Calculated properties

According to r²SCAN+rVV10 and r²SCAN, C₈H₁₂FeK₂N₁₂ (R3̄) has an electron Frohlich coupling of 11.5, a hole Frohlich coupling of 15.4 and a mean longitudinal polar phonon of 37 meV.